Simulation summary

r2SCAN shifted to the HSE06 gap run on rhombohedral CrIn₃S₆ (R3) finished: no(589 nm) = 3.12, index of refraction for c-polarized light (589 nm) = 3.15
r2SCAN run on tetragonal In₈AuY₂ (P4/mmm) finished: calculated E_gap = 0.00 eV
r2SCAN+U run on tetragonal NpK₃O₂F₅ (I4₁/amd) finished: Vzz at the O nucleus = 3.31 ×10²¹ V/m², ηQ(O) = 0.18, modulus of the oxygen nuclear quadrupole coupling e²Qq/h = 2.05 MHz, highest O NQR frequency = 0.612 MHz
r2SCAN run on UOF4 (R3m) finished: average Bader charge of U = 3.28 e, average Bader charge of O = -0.76 e, average Bader charge of F = -0.63 e
r2SCAN run on tetragonal Al₃PtSc₄ (P4/mmm) finished: DOS at the Fermi level = 0.36 per eV per atom
r2SCAN run on hexagonal In₃CoLa₃Si₂ (P6̄2m) finished: elastic constant C11 = 115 GPa, elastic constant C12 = 40.7 GPa, elastic constant C13 = 49.5 GPa, elastic constant C33 = 132 GPa, elastic constant C44 = 64.1 GPa
r2SCAN shifted to the HSE06 gap + spin-orbit coupling run on BaSr2Po3 (P-3m1) finished: zero-frequency electronic refractive index = 2.59, optical dielectric constant = 6.72, refractive index n (λ = 589 nm) = 3.18, Δn(λ → ∞) = 0.006, birefringence value (Δn) at λ = 589 nm = 0.026, direct absorption edge (α = 1 μm⁻¹) = 1.82 eV
r2SCAN+rVV10 run on Sr7SnP6 (Ibam) finished: average Bader charge of Sr = 1.42 e, average Bader charge of Sn = 0.90 e, average Bader charge of P = -1.81 e
r2SCAN shifted to the HSE06 gap run on monoclinic MoV₂O₈ (C2/m) finished: calculated onset energy in excess of the band gap Eg = 1.04 eV, direct absorption edge (α = 10 μm⁻¹) = 2.66 eV, direct-transition absorption coefficient α(589 nm) = 4.7 per μm, limiting efficiency of a 0.5-micrometre-thick solar cell based on the direct absorption spectrum = 8.5 %
r2SCAN run on monoclinic ScCuSe₂ (P2₁/c) finished: number of electrons in occupied 3d states per Cu atom = 9.7, occupied Cu 3d band center relative to the valence band maximum = -2.31 eV, number of electrons in occupied 3d states per Sc atom = 1.7, number of electrons in occupied 4p states per Se atom = 4.8, occupied Se 4p band center relative to the valence band maximum = -3.45 eV
r2SCAN+rVV10 run on monoclinic BiGa₂Sr (P2₁/m) finished: atomic volume = 26.5 Å³/atom
r2SCAN run on tetragonal AgIr₄Y₅ (P4/mmm) finished: intraband plasma frequency = 3.88 eV, √⟨v_F²⟩ = 6.34 ×10⁵ m/s, figure of merit ρ0λ = 22.0 ×10⁻¹⁶ Ω m², smallest principal plasma frequency = 3.61 eV, max. plasma freq. = 4.00 eV, resistivity–mean free path product along the best axis = 20.4 ×10⁻¹⁶ Ω m²
r2SCAN run on tetragonal Ir₆NbHf (P4/mmm) finished: wavelength at the reflectance minimum = 740 nm, reflectance R(λ_dip) = 49 %
r2SCAN run on orthorhombic Ga₃ZnPt₂ (Pmc2₁) finished: N(EF) including spin-orbit coupling = 0.19 per eV per atom
r2SCAN run on cubic RuNi₄Hf (F4̄3m) finished: shortest Ni–Ni distance = 2.35 Å, shortest Ni–Ru bond length = 2.77 Å, shortest Hf–Ni bond length = 2.78 Å
r2SCAN run on Fe3PtSb8 (P2/m), 121Sb Mössbauer spectrum finished: mean IS (vs. InSb) = -0.42 mm/s
r2SCAN run on MgNi2Ge2 (I4/mmm) finished: volumetric mass density = 6.31 g/cm3
r2SCAN run on trigonal Np₂H₂SeS (P3̄m1) finished: number of electrons in occupied 6d states per Np atom = 2.0, number of electrons in occupied 5f states per Np atom = 4.2, occupied Np 5f band center relative to the valence band maximum = -0.42 eV, number of electrons in occupied 1s states per H atom = 1.1, occupied H 1s band center relative to the valence band maximum = -3.72 eV, number of electrons in occupied 4p states per Se atom = 4.4
r2SCAN run on tetragonal Zn₂Cu₄Sc (I4/mmm) finished: formation enthalpy = -0.20 eV per atom
r2SCAN+U run on KCu4(AsO4)3 (C2/c) finished: number of electrons in occupied 3p states per K atom = 6.0, occupied K 3p band center relative to the valence band maximum = -10.79 eV, number of electrons in occupied 3d states per Cu atom = 9.2, occupied Cu 3d band center relative to the valence band maximum = -3.10 eV, number of electrons in occupied 4s states per As atom = 0.5, occupied As 4s band center relative to the valence band maximum = -8.80 eV
r2SCAN run on cubic TaZr₇ (Fm3̄m) finished: formation enthalpy = 0.14 eV per atom
r2SCAN+rVV10 run on trigonal GeTe (P3m1) finished: formation enthalpy = 0.03 eV per atom; vs measured: GeTe (R3m): formation enthalpy -33.5 kJ/mol
r2SCAN run on hexagonal Nb₄SiC₂As (P6̄m2) finished: bare conduction-electron plasma energy Ep = 4.09 eV, minimum principal-axis bare plasma energy ħω_p,min = 3.90 eV, lowest plasmon frequency = 20.62 eV, Q_LSP (−ε′/ε″) at 633 nm = 0.08, solar absorptance of an opaque sample = 43 %, luminous transmittance of a 10 nm thick film = 24 %
r2SCAN run on tetragonal Sn₂Ni₉Zr (P4/mmm) finished: number of electrons in occupied 4d states per Zr atom = 3.3, DOS-weighted average of E − EF over occupied Zr 4d states = -3.03 eV, number of electrons in occupied 3d states per Ni atom = 8.9, DOS-weighted average of E − EF over occupied Ni 3d states = -1.82 eV, number of electrons in occupied 5s states per Sn atom = 1.5, DOS-weighted average of E − EF over occupied Sn 5s states = -8.60 eV